Calculated properties

According to r2SCAN with spin–orbit coupling, BaSbSe2F [P-1] (remark: The undoped crystal's own electrons and holes change the coefficient by 10 μV/K or more up to 10¹⁸ per cm³ at 900 K, and the second set's often at heavier doping and lower temperature too. Those values hang on the gap, and on giving electrons and holes the same relaxation time. r2SCAN usually makes a gap too narrow. HSE06 gives these bands a gap of 1.77 eV) has a S (undoped, third-best conducting axis, 900 K) of -223 μV/K.